Formula & Symmetry & System & Functional & Remark & net spin magnetisation per cell [μ_B] & Largest on-site spin moment [μ_B] \\
\hline
rhombohedral Sc$_3$VO$_6$ & R$\bar{3}$, #148 & Zr on the Sc site ($\mathrm{Zr_{Sc}}$), 8.33% Zr substitution & AM05 & - & 9 & 2.118 \\
monoclinic Lu$_2$ScAlO$_6$ & C2/m, #12 & Ti on the Sc site ($\mathrm{Ti_{Sc}}$), substituted fraction x = 1/4 & vdW-DF2 & - & 1 & 0.789 \\
monoclinic LiBa$_2$GaS$_4$ & P2$_1$/m, #11 & Br on the S site ($\mathrm{Br_{S}}$) (site 1 of 3), substituted fraction x = 1/16 & r²SCAN & - & 1 & 0.225 \\
MgCdSSe & P3m1 & neutral H interstitial, 48-atom cell & LDA & doubtful: the moment doesn't fit the electron count, so bands are partly filled on this k-mesh & 0.582 & 0.068 \\
trigonal ordered MoS$_{0.5}$SeTe$_{0.5}$ & P3m1, #156 & Bi on the Te site ($\mathrm{Bi_{Te}}$), substituted fraction x = 1/4 & rev-vdW-DF2 & doubtful: the moment doesn't fit the electron count, so bands are partly filled on this k-mesh & 0.747 & 0.109 \\
tetragonal BaSrMnO$_4$ & I4mm, #107 & La on the Sr site ($\mathrm{La_{Sr}}$), substituted fraction x = 1/4 & GGA-PBEsol & doubtful: the moment doesn't fit the electron count, so bands are partly filled on this k-mesh & 0.778 & 2.724 \\
tetragonal Sr$_2$MgRhO$_6$ & I4/m, #87 & neutral missing O atom ($\mathrm{V_{O}}$) (4-fold site), 30 atoms/cell & vdW-DF2 & not the ground state; doubtful: a missing or small moment may come from starting with too little spin, or none & 0.670 & 0.243 \\
tetragonal Na$_4$UO$_5$ & I4/m, #87 & neutral missing O atom ($\mathrm{V_{O}}$) (5-fold site), 40 atoms/cell & r²SCAN & - & 1.999 & 1.100 \\
orthorhombic ordered CsLi$_2$As$_{0.5}$Sb$_{0.5}$ & Pmm2, #25 & Pt on the Li site ($\mathrm{Pt_{Li}}$) (next to 1 As, 3 Li and 2 Sb), substituted fraction x = 1/16 & r²SCAN & doubtful & 0.500 & 0.148 \\
LaAuS2 & R-3m & Cd substituting for Au, 1 in 7 & mTASK & - & 0.997 & 0.284 \\
kesterite-type Cu$_2$ZnGeTe$_4$ & - & Cr on the Ge site ($\mathrm{Cr_{Ge}}$), substituted fraction x = 1/4 & r2SCAN+rVV10 & doubtful: the moment doesn't fit the electron count, so bands are partly filled on this k-mesh & 2.229 & 3.336 \\
TlSnGaF6 & P3 & Sb substituting for Sn, 1 in 6 & r2SCAN+rVV10 & - & 1 & 0.233 \\